First-principles data

pyridine adsorbed on α-cristobalite SiO2(101) with 2.4 OSiMe3 and 2.4 OH per nm² (coverage 0.61 per nm², intact) was studied in RPA@PBEsol//r2SCAN+rVV10 (remark: not checked against measurements; one of several forms of this termination), where its adsorption energy (negative if bound) equals -0.61 eV.